{"formula": "PdHf7O16", "sg": "C2/c", "case": "(010) surface", "xc": "DFT-r2SCAN", "surface formation energy [J/m²]": 1.54}
{"formula": "CsPaO3", "sg": "Pm-3m, cubic", "case": "(310) slab", "xc": "r2SCAN+rVV10", "surface formation energy [J/m²]": 1.02}
{"formula": "Re3B4", "sg": "P6_3/mmc, hexagonal", "case": "(20-21) slab", "xc": "DFT-r2SCAN", "surface formation energy [J/m²]": 3.52}
{"formula": "A15 Mo3Os", "case": "(210) slab", "xc": "DFT-r2SCAN", "surface formation energy [J/m²]": 3.14}
{"formula": "Ti5W4Al2B4C5", "sg": "P6_3/mmc, hexagonal", "case": "(0001) slab", "xc": "DFT-PBEsol", "surface formation energy [J/m²]": 2.48}
{"formula": "ScRe3Al6B2", "sg": "P6/mmm, hexagonal", "case": "(20-21) slab", "xc": "DFT-r2SCAN", "surface formation energy [J/m²]": 1.34}
{"formula": "Ti2GaN", "sg": "P63/mmc", "case": "(10-12) surface", "xc": "DFT-r2SCAN", "surface formation energy [J/m²]": 2.15}
{"formula": "Ga2Ti3O8", "sg": "R-3m", "case": "(10-14) surface", "xc": "DFT-r2SCAN", "surface formation energy [J/m²]": 0.19}
{"formula": "KNi2P4", "sg": "I4/mmm, tetragonal", "case": "(321) slab, no spin", "xc": "DFT-r2SCAN", "surface formation energy [J/m²]": 0.66}
{"formula": "Hf2SnN MAX phase", "sg": "P63/mmc", "case": "(10-10) surface", "xc": "DFT-r2SCAN", "remark": "perhaps lowered by a distortion", "surface formation energy [J/m²]": 1.28}
{"formula": "Mg3Ni2", "sg": "P4_132, cubic", "case": "(210) slab, no spin", "xc": "DFT-r2SCAN", "surface formation energy [J/m²]": 1.02}
{"formula": "AlF3", "sg": "Pm-3m", "case": "(110) surface", "xc": "DFT-r2SCAN", "remark": "may be polar", "surface formation energy [J/m²]": 3.70}
{"formula": "Sr2Y3Pd9P7", "sg": "P-6, hexagonal", "case": "(20-21) slab", "xc": "r2SCAN+rVV10", "surface formation energy [J/m²]": 1.40}
{"formula": "AlW3N6", "sg": "P63/mcm", "case": "(0001) surface", "xc": "DFT-r2SCAN", "surface formation energy [J/m²]": 1.28}
{"formula": "Lu2TaS6", "sg": "P-31m, trigonal", "case": "(11-23) slab", "xc": "r2SCAN+D4", "surface formation energy [J/m²]": 0.27}
{"formula": "Ta4RhPt7", "sg": "C2", "case": "(131) surface", "xc": "DFT-r2SCAN", "surface formation energy [J/m²]": 2.40}
{"formula": "Li3Ta8Os3Ir5Sn5Ge3", "sg": "Pmm2, orthorhombic", "case": "(010) slab", "xc": "DFT-r2SCAN", "remark": "may be polar", "surface formation energy [J/m²]": 2.27}
{"formula": "Ru2B", "sg": "P6_3/mmc, hexagonal", "case": "(20-21) slab", "xc": "DFT-r2SCAN", "surface formation energy [J/m²]": 2.90}
{"formula": "Fe3PtB", "sg": "Pm-3m, cubic", "case": "(111) slab", "xc": "DFT-r2SCAN", "surface formation energy [J/m²]": 1.57}
{"formula": "Mg3CdV2F12", "sg": "Cmm2", "case": "(010) surface", "xc": "r2SCAN+U", "surface formation energy [J/m²]": 0.74}
{"formula": "zinc-blende CdTe", "sg": "F-43m", "case": "(110) surface", "xc": "DFT-r2SCAN", "surface formation energy [J/m²]": 0.27}
{"formula": "Li2ZnF4", "sg": "P4_122, tetragonal", "case": "(110) slab", "xc": "DFT-r2SCAN", "surface formation energy [J/m²]": 0.55}
{"formula": "Mg12Cd5Zn12GeSe30", "sg": "Cm, monoclinic", "case": "(100) slab", "xc": "DFT-r2SCAN", "surface formation energy [J/m²]": 0.35}
{"formula": "La2SnO", "sg": "P3_121, trigonal", "case": "(01-11) slab", "xc": "DFT-r2SCAN", "remark": "may be polar", "surface formation energy [J/m²]": 0.82}